DFT results

La2AgP2O (C2/m); r2SCAN meta-GGA; rms vibrational amplitude of P in the a direction at 298 K: 0.110 Å; r.m.s. amplitude of vibration of phosphorus parallel to the b axis at 298 K: 0.091 Å; 298 K rms displacement ⟨u_c²⟩^(1/2) of phosphorus atoms: 0.089 Å; rms vibrational amplitude of O in the a direction at 298 K: 0.092 Å; r.m.s. amplitude of vibration of oxygen parallel to the b axis at 298 K: 0.084 Å; 298 K rms displacement ⟨u_c²⟩^(1/2) of oxygen atoms: 0.088 Å
SiS2 (P2_1/c, No. 14), electron carriers; HSE06 with spin–orbit coupling; thermoelectric power (TEP) at 300 K with doping of 1e+18 per cubic centimetre: -430 μV/K; thermoelectric power (TEP) at 300 K with doping of 1e+19 per cubic centimetre: -238 μV/K; thermoelectric power (TEP) at 300 K with doping of 1e+20 per cubic centimetre: -96 μV/K; thermoelectric power (TEP) at 300 K with doping of 1e+21 per cubic centimetre: -62 μV/K